Crystal  Space group  Functional  Remark  Enthalpy of mixing ΔH_mix from the P-31m end members Zr6CO2 and Hf6CO2 [meV/atom]
CHf5O2Zr  Cm, monoclinic  LAK  doubtful: it includes the strain energy of another functional's geometry  0.307